DFT results

Q: What does DD-PBE0 on HSE06 geometries give for a lanthanum dopant on a zirconium site neighboring a lanthanum dopant on a zirconium site in zircon-type O4SiZr (q = -1, S = 1/2, approximate Cs symmetry)?
A: The total lanthanum spin population is 0.02 electrons, the total oxygen spin population is 1.01 electrons, the total silicon spin population is -0.02 electrons and the total zirconium spin population is -0.01 electrons.